HSE06 ΔSCF on r2SCAN geometries gives a Ga atom (neighbours O at 1.79, 1.82, 1.85 and 1.94 Å; nearest metal Ga at 3.01 Å; 2.51 Å from the defect) at interstitial H (charge +1; as a hydroxyl; nearest metals Zn at 2.5 Å, Ga at 2.5 Å, Zn at 2.5 Å, Ga at 2.7 Å and Zn at 3.0 Å) in low-density a-InGaZnO4 model with ρ = 5.53 g·cm⁻³ (remark: not checked against measurements; a learned potential made the glass; without the cell's charged background, about 0.2 eV higher per unit of positive charge) a Ga 2p BE shift vs. mean Ga BE of the defect-free film of 0.46 eV.